DFT results

V2Mo intermetallic (I4/mmm, no. 139); DFT-r2SCAN; average Bader volume of V 11.9 Å^3; average Bader volume of Mo 18.1 Å^3
potassium cerium copper sulfide K2CeCu2S4 (C2/m, no. 12); DFT-r2SCAN; average Bader volume of K 21.1 Å^3; average Bader volume of Ce 18.2 Å^3; average Bader volume of Cu 13.2 Å^3; average Bader volume of S 29.0 Å^3
Mg2In5 (I4/mmm); DFT-r2SCAN; average Bader volume of Mg 8.4 Å^3; average Bader volume of In 32.1 Å^3
potassium sodium thallium bromide K2NaTlBr6 (P2_1/c, no. 14); r²SCAN+rVV10; average Bader volume of K 21.7 Å^3; average Bader volume of Na 9.4 Å^3; average Bader volume of Tl 19.3 Å^3; average Bader volume of Br 40.4 Å^3
Nb2V2Mo3 intermetallic (C2/m, no. 12); DFT-r2SCAN; average Bader volume of Nb 15.9 Å^3; average Bader volume of V 11.8 Å^3; average Bader volume of Mo 17.8 Å^3
lanthanum iridium antimonide La3IrSb (Pnma, no. 62); r²SCAN+rVV10; average Bader volume of La 25.8 Å^3; average Bader volume of Ir 35.1 Å^3; average Bader volume of Sb 42.4 Å^3
Zr4Co2N (Fd-3m); DFT-r2SCAN; average Bader volume of Zr 15.0 Å^3; average Bader volume of Co 20.2 Å^3; average Bader volume of N 12.0 Å^3
MgZn3Ga intermetallic (P2_1/m, no. 11); DFT-r2SCAN; average Bader volume of Mg 7.1 Å^3; average Bader volume of Zn 18.4 Å^3; average Bader volume of Ga 21.6 Å^3